Simulation summary

| Crystal | Space group | System | experiment | Functional | Remark | Result |
|---|---|---|---|---|---|---|
| CoRh | Cmcm, #63 | - | - | PET-OMat-S (machine-learned potential) | not the ground state | lowest q = 0 optical phonon frequency ν$_{opt}$ (minus sign if imaginary) 126.6 1/cm |
| In$_2$ScAlO$_4$ | P-3m1, #164 | - | - | revPBE | - | lowest q = 0 optical phonon frequency ν$_{opt}$ (minus sign if imaginary) 34.02 1/cm |
| TiSiC2 | R3m | - | - | PET-OMat-S (machine-learned potential) | - | lowest q = 0 optical phonon frequency ν$_{opt}$ (minus sign if imaginary) 151.9 1/cm |
| Mg2Cu3O5 | I-4m2 | - | - | MACE-MPA-0 (machine-learned potential) | - | lowest q = 0 optical phonon frequency ν$_{opt}$ (minus sign if imaginary) 76.57 1/cm |
| L12 PtNi3 | Pm-3m | - | - | MEAM (force field) | - | lowest q = 0 optical phonon frequency ν$_{opt}$ (minus sign if imaginary) 161.1 1/cm |
| ordered Mo$_{0.5}$W$_{0.5}$Co$_2$ | P-6m2, #187 | - | - | EAM (force field) | - | lowest q = 0 optical phonon frequency ν$_{opt}$ (minus sign if imaginary) 42.75 1/cm |
| Fe2CoPd | P-6m2 | - | - | SevenNet-0 (machine-learned potential) | - | lowest q = 0 optical phonon frequency ν$_{opt}$ (minus sign if imaginary) 42.16 1/cm |
| cristobalite-type boron arsenate | I-4, #82 | (110) in-plane biaxial strain of +2% | unstrained BAsO4 (tetragonal, I-4): refractive index 1.68 (at 589 nm) | DFT-PBEsol | - | lowest q = 0 optical phonon frequency ν$_{opt}$ (minus sign if imaginary) 189.3 1/cm; direction-averaged optical dielectric constant 3.062; orientationally averaged refractive index in the long-wavelength limit 1.750 |
| Ga$_8$NAs$_4$Sb$_3$ | P3m1, #156 | - | - | PET-OMat-S (machine-learned potential) | - | lowest q = 0 optical phonon frequency ν$_{opt}$ (minus sign if imaginary) -48.50 1/cm |
| Zr$_2$TiVSi$_4$ | Pmmm, #47 | - | - | PET-MAD-S 1.6 (machine-learned potential) | - | lowest q = 0 optical phonon frequency ν$_{opt}$ (minus sign if imaginary) -106.4 1/cm |
| CdAl$_2$SnO$_6$ | P-3m1, #164 | - | - | MACE-MPA-0+D3(BJ) (machine-learned potential) | - | lowest q = 0 optical phonon frequency ν$_{opt}$ (minus sign if imaginary) 64.05 1/cm |
| silicon(IV) oxide | P3$_1$21, #152 | - | electronic permittivity 2.4 (α-quartz), refractive index 1.5442 (quartz, at 589 nm, 293 K), size of the birefringence 0.0088 (quartz, single crystal, at 1000 nm) | DFT (LDA) | - | lowest q = 0 optical phonon frequency ν$_{opt}$ (minus sign if imaginary) 128.8 1/cm; direction-averaged optical dielectric constant 2.530; orientationally averaged refractive index in the long-wavelength limit 1.591; birefringence n$_∥$ − n$_⊥$ relative to the optic axis 0.009 |